{"formula": "trigonal TiSi2C3", "sg": "P3m1, #156", "xc": "r2SCAN", "theoretical electronic band gap [eV]": 0.0}
{"formula": "Er2Fe2RhSn5", "sg": "Ibam", "xc": "PBE", "heat of formation [eV atom⁻¹]": -0.3}
{"formula": "TaSnSe4", "case": "sheet, +1.2% biaxial strain in its plane", "xc": "PBEsol", "mean density of states in a window of roughly ±0.2 eV centred on EF [states/eV per atom]": 0.282, "strain energy per atom [meV per atom]": 2.574, "mean normal membrane stress (tension positive) [N/m]": 0.881}
{"formula": "trigonal ordered Sn0.625Si0.375", "sg": "P3m1, #156", "case": "P = 2 GPa", "xc": "PET-OMat-S (machine-learned potential)", "average volume per atom [Å^3/atom]": 29}
{"formula": "monoclinic ordered Hf0.5Ti0.5WO4", "sg": "P2/m, #10", "xc": "r2SCAN", "lattice parameter a [Å]": 4.810, "cell parameter along the b axis [Å]": 2.956, "lattice constant c [Å]": 9.629, "mass density [g/cc]": 8.761, "average nearest-neighbour interatomic distance [Å]": 1.988, "conventional-cell β [deg]": 91.41}
{"formula": "InGa5N6", "sg": "Cm", "case": "+3% uniaxial strain along [100]", "xc": "PBE+D3(BJ)", "directional harmonic mean hole mass ⟨1/mh*⟩⁻¹ [m0]": 0.365}
{"formula": "Y2Sc2InN5", "sg": "I4/mmm", "case": "+0.5% biaxial strain in the (001) plane", "xc": "PBE", "strain energy per atom [meV per atom]": 0.643, "direction-averaged in-plane stress σip (positive for tension) [GPa]": 1.685}
{"formula": "tetragonal Sc2ZnPb", "sg": "P4/mmm, #123", "xc": "PET-OMat-S (machine-learned potential)", "heat of formation [eV atom⁻¹]": -0.3}
{"formula": "rhombohedral LiCoOSe", "sg": "R3m, #160", "case": "P = 1.5 GPa", "xc": "PBE+U", "average volume per atom [Å^3/atom]": 13}
{"formula": "AlBN2", "case": "isolated sheet", "xc": "RPBE+D3", "in-plane ⟨Y2D⟩ [N/m]": 146.9}
{"formula": "trigonal HfSi3C4", "sg": "P3m1, #156", "xc": "r2SCAN", "average electron effective mass [m0]": 0.81}
{"formula": "trigonal Pb5C3Ge2", "sg": "P3m1, #156", "xc": "PET-MAD-S 1.6 (machine-learned potential)", "elastic stiffness coefficient c11 [GPa]": 67.01, "elastic stiffness coefficient c12 [GPa]": 35.11, "elastic stiffness coefficient c13 [GPa]": 19.93, "elastic stiffness coefficient c33 [GPa]": 30.63, "elastic stiffness coefficient c44 [GPa]": -8.83}